DFT results

Compound; Space group; Functional; Result
tetragonal BaCa₄Cu₂N₄; P4/ncc; DFT-r2SCAN; "square root of the c-axis mean-square displacement (MSD) of Ba at 298 K 0.131 Å; rms displacement of Ba perpendicular to c at 298 K 0.094 Å; square root of the c-axis mean-square displacement (MSD) of Ca at 298 K 0.083 Å; rms displacement of Ca perpendicular to c at 298 K 0.088 Å; square root of the c-axis mean-square displacement (MSD) of Cu at 298 K 0.074 Å; rms displacement of Cu perpendicular to c at 298 K 0.094 Å"
rhombohedral NiSn(BO₃)₂; R-3; r²SCAN+U; "square root of the c-axis mean-square displacement (MSD) of O at 298 K 0.081 Å; rms displacement of O perpendicular to c at 298 K 0.065 Å"